Computed values

We ran harmonic transition-state theory on rev-vdW-DF2 on the reaction Al(CH3)3* → Al(CH3)2* + CH3* on Ru(10-15) precovered with 2.4 Me-amd per nm² (1.69 nm² cell, Me-amd: N,N'-dimethylacetamidinate) (remark: this method missed its lab check on clean surfaces' barriers; an adsorbed state may be short-lived; it may split as it lands; the barrier may be far too high, as the path may not begin at the reactant's lowest pose; may be too fast, as any rise to the separated fragments isn't counted) and found that its log10 of the forward rate constant in s⁻¹ (200 °C) is 7.5, its log10 of the forward rate constant in s⁻¹ (300 °C) is 8.5 and its log10 of the forward rate constant in s⁻¹ (400 °C) is 9.1. When an O atom (neighbours Ga at 1.82 Å (which has 4 O), Zn at 1.95 Å (4 O), Ga at 1.96 Å (3 O); 3.04 Å from the defect) at an O vacancy (charge 0; the missing O was bonded to 1 In and 2 Ga; nearest metals Ga at 1.5 Å, In at 1.7 Å, Ga at 2.5 Å, Zn at 3.3 Å and In at 3.4 Å) in a-InGaZnO<sub>4</sub> at a low density of 5.53 g/cm³ (broadening = 1 eV, energy calibrated to expt. ZnO peak) is calculated with r2SCAN with half a core hole (remark: such values missed their lab check; a learned potential made the glass), the onset of the O K-edge absorption (where the cross-section reaches 0.25 Mb) is 532.20 eV, the centroid of the O K-edge absorption (over 528 to 548 eV) is 539.22 eV, the peak energy of the O K-edge absorption (1st of 3 peaks) is 537.1 eV, the peak energy of the O K-edge absorption (2nd of 3 peaks) is 540.8 eV and the peak energy of the O K-edge absorption (3rd of 3 peaks) is 545.3 eV. We ran r2SCAN on an isolated 3.07 nm thick (111) slab of Al<sub>3</sub>Sc [Pm-3m] (thickness: 13 atomic layers, top-side adsorbate: ordered F at 3.5 atoms/nm², temperature: 300 K, transport direction: [10-1], partitioning: atomic-sphere projection) and found that its share of the ballistic conductance (layer 12 from the top, Al/Sc) is 7.9 % and its share of the ballistic conductance (layer 13 from the top, Al/Sc) is 8.5 %. We ran r2SCAN on a Cl–N defect pair (Cl<sub>O</sub>–N<sub>O</sub>) in cuprite Cu<sub>2</sub>O (charge 0, Cs symmetry, local vibrational mode: the highest of 2 found about its light atoms) (remark: the structure may be metastable in r2SCAN) and found that its share of the mode's kinetic energy (on the defect's N) is 0.80, its share of the mode's kinetic energy (on a Cu 1.82 Å from the defect's N) is 0.09, its share of the mode's kinetic energy (on a Cu 1.91 Å from the defect's N) is 0.04 and its angle of the motion from a ⟨111⟩ direction (for the defect's N) is 1 degrees. We ran ωB97M-V/SMD//B3LYP-D4 on water-driven Si-H bond cleavage of the silicon native oxide model Si(OSiH<sub>3</sub>)<sub>2</sub>(SiH<sub>3</sub>)-H in aqueous solution with H<sub>3</sub>PO<sub>4</sub> assisting (with 3 extra explicit water molecules and 1 M etchant, via an associative route) (remark: this method missed its lab check) and found that its gas-phase electronic part of the Gibbs energy barrier at 25 °C is -2.6 kJ/mol, its continuum solvation part of the Gibbs energy barrier at 25 °C is 42.3 kJ/mol, its zero-point part of the Gibbs energy barrier at 25 °C is -2.5 kJ/mol, its thermal enthalpy part of the Gibbs energy barrier at 25 °C is -5.2 kJ/mol and its entropic (-TΔS) part of the Gibbs energy barrier at 25 °C is 71.0 kJ/mol. When a S–vacancy defect pair (S<sub>As</sub>–V<sub>As</sub>) in ZB GaAs (total magnetic moment 1 μB for q = +1 and 0 μB for q = 0) is calculated with HSE06 (remark: one charge is never the lowest (negative U); one vibration describes it poorly; from an extrapolated curve; such values missed their lab check), the Huang Rhys factor (charge +1, from the geometry of charge 0) is 53. When an O atom (bonded to 2 In and 1 Zn; 2.78 Å from the defect) at an O vacancy holding one H (charge -1; as H on metal; the missing O was bonded to 3 In; nearest metals In at 1.9 Å, In at 2.0 Å, In at 3.4 Å, In at 3.5 Å and Zn at 3.5 Å) in amorphous In-Zn oxide (In:Zn = 5:1) is calculated with HSE06 on r2SCAN geometries (remark: such values missed their lab check; a learned potential made the glass; it may ionize in a larger cell; metals trap two of the electrons, and in HSE06 such forms are almost never as stable as charge +1), the quadrupole coupling C_Q of ¹⁷O is 4.69 MHz. We ran rev-vdW-DF2 on the reaction Al(C2H5)* + H* → Al* + C2H6* on Al/Cu-terminated η2-CuAl(001) (axes b < c < a) (remark: this method missed its lab check; a lower minimum lies just before the saddle) and found that its activation barrier from the separately adsorbed reactants is 1.24 eV. We ran HSE06 on oxygen vacancy (V_O) in the vicinity of the GeO<sub>2</sub>/Ge(001) interface (0.6 Å into the amorphous GeO2 from interface 1, total charge 0, reaction: among the atoms of Ge-Ge + HCl, a step that breaks Ge-Ge and O-H and forms Ge-Cl, Ge-O, Ge-H and Ge-O) (remark: one path at one site in one model; a more direct path may be much lower; may include a change elsewhere in the stack; not checked against measurements) and found that its forward barrier is 0.59 eV and its reverse barrier is 2.27 eV. When the reaction H2O2* → 2 OH* on Ir(111) precovered with 2.5 Me-amd per nm² (1.61 nm² cell, Me-amd: N,N'-dimethylacetamidinate) is calculated with harmonic transition-state theory on optB88-vdW//rev-vdW-DF2 (remark: the same calculation in rev-vdW-DF2 missed its lab check on clean surfaces' barriers; any barrier to entering the layer is left out), the log10 of the reaction probability per collision from the gas (300 °C, if the layer doesn't block it) is 0.0. We ran r2SCAN+rVV10//rev-vdW-DF2 on the dissociation of adsorbed Si<sub>2</sub>Cl<sub>6</sub> into adsorbed SiCl<sub>2</sub>SiCl<sub>3</sub> and adsorbed Cl on the Si-terminated (011) surface of IrSi (b < a < c setting) precovered with 7.6 Si per nm² (lateral cell area: 1.57 nm²) (remark: the same calculation in rev-vdW-DF2 missed its lab check on clean surfaces' barriers) and found that its activation barrier from the adsorbed reactant is 0.23 eV and its energy of the transition state relative to the gas-phase reactant is -0.37 eV. When a substitutional Ag atom (Ag<sub>Si</sub>) in Si-I (charge +1, spin 1, about Cs symmetry, nucleus: Si with 4 Si at 2.34 to 2.38 Å, 6.09 Å from the atom with the most spin) is calculated with HSE06 (remark: the ground state is unsure; the isotropic part lacks core polarization), the principal ²⁹Si hyperfine value (smallest in size) is -1.79 MHz, the principal ²⁹Si hyperfine value (middle in size) is -2.19 MHz and the principal ²⁹Si hyperfine value (largest in size) is -5.80 MHz. We ran r2SCAN on a S–vacancy defect pair (S<sub>O</sub>–V<sub>Ga</sub>) in beta-Ga<sub>2</sub>O<sub>3</sub> (CN(Ga site) = 4 O at 1.84 Å on average, CN(O site) = 3 Ga at 1.87 Å on average, total moment 0 μ_B in the +3 charge state and 1 μ_B in the +2 charge state) (remark: it has rearranged away from the named sites; the same atoms are lower as another defect; one charge is never the lowest (negative U); one vibration describes it poorly; such values missed their lab check) and found that its Huang Rhys factor (charge +3, from the geometry of charge +2) is 88, its effective phonon energy (charge +3, along the +3/+2 configuration coordinate) is 15 meV and its effective phonon energy (charge +2, along the +3/+2 configuration coordinate) is 20 meV. We ran r2SCAN ΔSCF on Be on Al's site next to Si on Al's site in zinc-blende AlAs [F-43m] (charge 0, atom: Be with 4 As at 2.29 to 2.35 Å, part of the defect) (remark: such values missed their lab check, which had only other elements; one k-point can split like atoms by about 0.3 eV; functionals differ on Be's initial-state shifts; less sure, as charge may have moved towards the hole) and found that its final-state (screening) part of the Be 1s shift (relative to Be on Al's site at charge -1) is 0.01 eV. When the reaction Al* + THF(g) → Al(THF)* at the added Al atom (originally bonded to 5 F) on α-AlF3(01-12) with one added AlF3 unit (1.92 nm² cell) is calculated with r2SCAN+rVV10 (remark: not checked against measurements; a state may be metastable), the reaction energy of the ligand's uptake is -1.16 eV. We ran G0W0@ωB97X-D3(BJ)//ωB97X-D3(BJ) on gaseous CClI2 (name: chlorodiiodomethyl radical) (remark: not checked against measurements) and found that its binding energy of occupied level 13 (counted from the highest, with levels of like energy grouped) is 15.0 eV, its binding energy of occupied level 14 (counted from the highest, with levels of like energy grouped) is 18.2 eV, its binding energy of occupied level 15 (counted from the highest, with levels of like energy grouped) is 18.8 eV, its binding energy of occupied level 16 (counted from the highest, with levels of like energy grouped) is 21.9 eV, its binding energy of occupied level 17 (counted from the highest, with levels of like energy grouped) is 23.3 eV and its binding energy of occupied level 18 (counted from the highest, with levels of like energy grouped) is 27.3 eV. When a Ge–Mg defect pair (Ge<sub>Al</sub>–Mg<sub>Al</sub>) in 2H-AlN (charge +1, spin 1/2, about Cs symmetry, nucleus: N with 4 Al at 1.89 to 1.90 Å, 2.9 Å from the atom with the most spin, mean of 2 alike) is calculated with r2SCAN on HSE06 geometries, the quadrupole coupling eQVzz/h of ¹⁴N is 0.39 MHz and the net spin on the atom (in its Voronoi cell) is 0.063 electrons. When hexagonal MoS<sub>2</sub> (2H, P63/mmc) with 6.25% F occupancy of the S site (2.3×10²¹ F atoms/cm³) (bulk, supercell with neutral dopants, fixed undoped r2SCAN+rVV10 lattice, Wyckoff site symmetry m, spin-orbit coupling omitted) is calculated with LAK on r2SCAN+rVV10 geometries (remark: not checked against measurements; another form is close in energy, and other methods may prefer it; other states lie between the host-like edges), the theoretical change in the band gap on doping (between the host-like band edges) is 0.048 eV. When a substitutional Pt impurity at the Mg site (Pt<sub>Mg</sub>) in MgAl<sub>2</sub>O<sub>4</sub> spinel is calculated with DD-RSH-CAM, the distance from the Pt atom to its nearest neighbour, O (charge +4) is 1.84 Å, the displacement of the Pt atom from the lattice site (charge +4) is 0.71 Å, the distance from the Pt atom to its nearest neighbour, O (charge +3) is 1.85 Å, the displacement of the Pt atom from the lattice site (charge +3) is 0.57 Å, the distance from the Pt atom to its nearest neighbour, O (charge +1) is 2.01 Å and the displacement of the Pt atom from the lattice site (charge +1) is 0.00 Å. When an O atom (bonded to 3 Ga; 2.82 Å from the defect) at an O vacancy (charge +2; the missing O was bonded to 1 In and 2 Ga; nearest metals In at 1.9 Å, Ga at 2.0 Å, Ga at 2.6 Å, Ga at 2.7 Å and In at 3.3 Å) in amorphous ternary oxide containing indium and gallium in a mole ratio of 1 to 5 is calculated with HSE06 on r2SCAN geometries (remark: such values missed their lab check; a learned potential made the glass; includes a lasting rearrangement of the glass), the quadrupole coupling C_Q of ¹⁷O is 5.48 MHz. We ran PBE0-D3(BJ)/SMD//B3LYP-D4 on the breaking of the Cd-Se bond in a cluster model of CdSe, Cd(OH)(H<sub>2</sub>O)<sub>2</sub>-SeH, on reaction with HCl in the aqueous phase (1 M pre-complexed etchant, +3 explicit H2O, new metal-ligand bond forms first) (remark: this method missed its lab check; includes the metal's uptake of water; the metal may hold too few waters) and found that its Gibbs energy of the reactant complex relative to the separated reactants (25 °C) is -70.9 kJ/mol, its Gibbs energy of the first transition state relative to the separated reactants (Cd-Cl forms and Cd-O breaks, 25 °C) is -56.1 kJ/mol, its Gibbs energy of the intermediate relative to the separated reactants (with the bond whole and a new group other than water on the metal, 25 °C) is -90.3 kJ/mol, its Gibbs energy of the second transition state relative to the separated reactants (Cd-Se breaks, 25 °C) is -31.4 kJ/mol and its Gibbs energy of the product complex relative to the separated reactants (25 °C) is -36.2 kJ/mol. We ran PBEsol ΔSCF on HSE06 geometries on a Ge atom (bonded to 3 Si at 2.40 to 2.55 Å; 2.0 Å from the defect's centre; 7.3 Å into the Si0.75Ge0.25 from the interface) at a Ge vacancy (charge 0; 6.3 Å into the Si0.75Ge0.25 from the interface) in a stack of SiO<sub>2</sub>/Si<sub>0.75</sub>Ge<sub>0.25</sub>(001) strained to Si (remark: atoms' shifts narrowly missed their lab check; one small model of the interface; the alloy is an ordered stand-in; not converged with the cell's size) and found that its core-level Ge 2p binding-energy shift (relative to the mean line inside the Si0.75Ge0.25 without the defect) is -0.33 eV and its initial-state part of the Ge 2p shift (relative to the mean line inside the Si0.75Ge0.25 without the defect) is -0.03 eV. When an Ag interstitial (Ag<sub>i</sub>) in GeAsSe [Pnna] is calculated with r2SCAN+rVV10 (remark: this charge state isn't settled), the distance from the Ag atom to its nearest neighbour, Se (charge +1) is 2.56 Å and the distance from the Ag atom to its nearest neighbour, Se (charge -1) is 2.54 Å. We ran transition-state theory with Eckart tunneling on ωB97M-V//ωB97X-D3(BJ) on the gas-phase protolysis PtH(CH3)2Cp + H2 → PtH2(CH3)Cp + CH4 (remark: this method missed its lab check on rates; part of the path wasn't followed, so the barrier may be higher) and found that its log10 of the reaction probability per collision (100 °C, high-pressure limit) is -30.9, its log10 of the reaction probability per collision (200 °C, high-pressure limit) is -25.1, its log10 of the reaction probability per collision (300 °C, high-pressure limit) is -21.3 and its log10 of the reaction probability per collision (400 °C, high-pressure limit) is -18.7.